Simulation summary

With RPBE, we obtain for Al3InN4 (P3m1) (remark: doubtful: it includes the strain energy of another functional's geometry) a mixing energy relative to AlN and InN in the P63mc structure of 102.4 meV/atom.

Calculations on InAl5N6 (#157) with DFT-PBE (remark: doubtful: it includes the strain energy of another functional's geometry) yield a mixing energy relative to AlN and InN in the P63mc structure of 23.39 meV/atom.